Simulation summary

Q: What does DFT-PBEsol give for interstitial B at the Σ11 (113)[1-10] symmetric tilt grain boundary in fluorite CoSi2 (one solute per 0.94 nm² of boundary area) (remark: not checked against measurements; it's nearly two separate defects in one place)?
A: The segregation energy from its most stable form, which pushes one Co off its site into an interstice, in bulk CoSi2 (negative if bound) (most stable site) is 0.00 eV.